Calculated properties

wurtzite-phase CdS (P6_3mc) with an Ga concentration of 2.8×10²⁰ cm⁻³ (1.39% of the Cd sites), periodic array of neutral dopants, at the undoped r2SCAN+rVV10 lattice, no spin-orbit coupling
functional: LAK on r2SCAN geometries
remark: not checked against measurements
shift of the valence band edge on doping (aligned at the host's cores): -0.024 eV
spectral weight kept by the valence band edge: 98 %
share of the valence band edge on Ga: 0.0 %
shift of the conduction band edge on doping (aligned at the host's cores): -0.055 eV
spectral weight kept by the conduction band edge: 97 %
share of the conduction band edge on Ga: 2.0 %

Cl-doped ZnSe (F-43m, 3.4×10²⁰ cm⁻³, 1.56% of Se sites substituted), periodic array of neutral dopants, at the undoped r2SCAN lattice, no spin-orbit coupling
functional: TASK on r2SCAN geometries
remark: not checked against measurements
shift of the valence band edge on doping (aligned at the host's cores): -0.031 eV
spectral weight kept by the valence band edge: 96 %
share of the valence band edge on Cl: 0.1 %
shift of the conduction band edge on doping (aligned at the host's cores): -0.071 eV
spectral weight kept by the conduction band edge: 99 %
share of the conduction band edge on Cl: 0.8 %

In2O3 (Ia-3) with Se on 2.08% of the O sites (9.5×10²⁰ cm⁻³), periodic array of neutral dopants, at the undoped r2SCAN lattice, no spin-orbit coupling
functional: DFT (r2SCAN)
remark: not checked against measurements
shift of the valence band edge on doping (aligned at the host's cores): -0.023 eV
spectral weight kept by the valence band edge: 91 %
share of the valence band edge on Se: 0.6 %
shift of the conduction band edge on doping (aligned at the host's cores): 0.085 eV
spectral weight kept by the conduction band edge: 97 %
share of the conduction band edge on Se: 1.3 %

Zn2SnO4 (P4122) with Ti at 6.25% of the Sn positions and a dopant density of 7.7×10^20 cm^-3, periodic array of neutral dopants, at the undoped r2SCAN lattice, no spin-orbit coupling
functional: DFT (r2SCAN)
remark: not checked against measurements
shift of the valence band edge on doping (aligned at the host's cores): -0.002 eV
spectral weight kept by the valence band edge: 99 %
share of the valence band edge on Ti: 0.1 %
shift of the conduction band edge on doping (aligned at the host's cores): 0.081 eV
spectral weight kept by the conduction band edge: 97 %
share of the conduction band edge on Ti: 0.3 %